Simulation summary

scandium digermanide (ScGe₂) in Cmcm, #63, isolated Cu impurity by DFT (r2SCAN) => ΔH_sol(Cu on Ge site) 0.58 eV, solution energy of Cu on the Ge site at saturation 0.92 eV, misfit volume of substitutional copper on the germanium sublattice -3.6 Å3, binding energy between a vacancy and substitutional copper on the germanium site -0.15 eV